Computed values

| compound | space group | case | theory | result |
|---|---|---|---|---|
| W3CrB4 | Imm2 | - | r²SCAN | enthalpy of formation -0.38 eV per atom |
| MgAs₂ | - | (001) slab, thickness ≈ 8 Å | HSE | ionization potential 4.86 eV |
| ordered Cs₀.₅Rb₁.₅CdSnTe₄ | P222, No. 16 | - | HSE | computed bandgap energy 1.70 eV |
| CoGa3 | P42/mnm | (100) surface, 12.4 Å film | MS2 | workfunction 4.55 eV |